| Compound | Case | Functional | Quadrupole coupling eQVzz/h of ²⁷Al [MHz] | Net spin on the atom (in its Voronoi cell) [electrons] |
|---|---|---|---|---|
| w-AlN | Sr atom occupying an Al lattice site, charge +1, spin 1, about Cs symmetry, nucleus: Al with 4 N at 1.85 to 1.90 Å, 1.9 Å from the atom with the most spin, mean of 4 alike | PBEsol on HSE06 geometries | 5.15 | -0.002 |